{"compound": "VW6O12", "space_group": "No. 1", "method": "r²SCAN", "magnetization M [μB per atom]": 0.00}
{"compound": "CuWO4", "space_group": "P21/c", "method": "r²SCAN+U", "remark": "the magnetic order is undecided", "magnetization M [μB per atom]": 0.17}
{"compound": "LiGaSiAs2Te", "space_group": "No. 9", "method": "r²SCAN+rVV10", "magnetization M [μB per atom]": 0.00}
{"compound": "Ba2HfZrO6", "space_group": "Fm-3m", "method": "GGA-PBEsol", "magnetization M [μB per atom]": 0.00}
{"compound": "NaSi2As3", "space_group": "No. 9", "method": "r²SCAN", "magnetization M [μB per atom]": 0.00}
{"compound": "W5Cu2Al13", "space_group": "No. 87", "method": "r²SCAN", "magnetization M [μB per atom]": 0.00}
{"compound": "Ba6Sr3CaGe4N12", "space_group": "No. 1", "method": "HSE06", "magnetization M [μB per atom]": 0.00}
{"compound": "BeIn2SnAs2P2", "space_group": "Fmm2", "method": "r²SCAN", "magnetization M [μB per atom]": 0.00}